Computed values

## Al5N4As (I-4m2)
r2SCAN results
softest optical mode frequency at q = 0 (negative if unstable): 109.6 cm^-1